Calculations on cubic Ni3AuC (space group Pm-3m, #221) with PBEsol+DMFT yield a largest long-lived d-shell local moment in the paramagnetic state of 0.177 μ_B and a largest instantaneous d-shell moment m_inst of 1.059 μ_B.